First-principles data

KNaMgTe2 (I-4m2)
functional: r²SCAN + spin-orbit coupling
hole-band spin splitting: 120 meV
CB spin splitting: 0.00 meV
conduction-band spin-splitting constant α: 0.08 eV Å

Sr2CaBi2 (P-3m1)
functional: r²SCAN + spin-orbit coupling
hole-band spin splitting: 0.00 meV
k-linear spin-splitting coefficient of the valence band: 0.00 eV Å
CB spin splitting: 0.00 meV
conduction-band spin-splitting constant α: 0.00 eV Å

C32H30N2O8 (P1)
functional: r²SCAN + spin-orbit coupling
hole-band spin splitting: 0.00 meV
CB spin splitting: 0.00 meV

Sr5Ag2F12 (C2/m)
functional: r²SCAN + spin-orbit coupling
hole-band spin splitting: 0.00 meV
k-linear spin-splitting coefficient of the valence band: 0.00 eV Å
CB spin splitting: 0.00 meV
conduction-band spin-splitting constant α: 0.00 eV Å